Calculated properties

* AgBa2P (R-3m): r2SCAN+rVV10 net magnetization 0.00 μB/atom
* MgSi4N6 (P21/m): DFT (r2SCAN) net magnetization 0.00 μB/atom
* HfTi3Ir4SnSb3 (P-43m): DFT (r2SCAN) net magnetization 0.00 μB/atom
* indium trifluoride (InF3) (R-3c): DFT (r2SCAN) net magnetization 0.00 μB/atom